Simulation summary

Hf3TiN4 (Pm-3m), neutral Hf vacancy, 32-atom cell; LDA; D(E) averaged from about 0.4 eV below to about 0.4 eV above E_F 0.352 states/eV per atom
rhombohedral TiNbRu4Al2 (#166), Ge substituting for Al, on 1 of 8 sublattice sites; PBEsol (remark: doubtful); D(E) averaged from about 0.4 eV below to about 0.4 eV above E_F 0.375 states/eV per atom
monoclinic ordered In0.4Ga0.6Sb (#8); r²SCAN; D(E) averaged from about 0.4 eV below to about 0.4 eV above E_F 0.040 states/eV per atom
Fe5Co2Ni3 (P4/mmm), Zn substituting for Fe (next to 8 Co and 4 Fe), 20% Zn; AM05; D(E) averaged from about 0.4 eV below to about 0.4 eV above E_F 1.071 states/eV per atom; spin polarization near E_F -27.44 %; total spin magnetic moment of the cell 14.19 μB; largest local magnetic moment (spin contribution) 2.603 μB
RhPt2 (P-3m1), neutral Rh vacancy, under +1.5% of biaxial strain in the (0001) plane ({111} on the underlying cubic axes), 27-atom cell; PBE; D(E) averaged from about 0.4 eV below to about 0.4 eV above E_F 1.637 states/eV per atom
half-Heusler MgCuSn, Cd substituting for Mg, on 1 of 8 sublattice sites; PBEsol; D(E) averaged from about 0.4 eV below to about 0.4 eV above E_F 0.317 states/eV per atom
trigonal HfZrTiN3 (#156), O substituting for N (next to 3 Hf and 3 Zr), on 1 of 12 sublattice sites; PBE; D(E) averaged from about 0.4 eV below to about 0.4 eV above E_F 0.365 states/eV per atom
rhombohedral FeCo2Ni (#160); r²SCAN; D(E) averaged from about 0.4 eV below to about 0.4 eV above E_F 0.843 states/eV per atom; spin polarization near E_F -69.48 %; largest local magnetic moment (spin contribution) 2.866 μB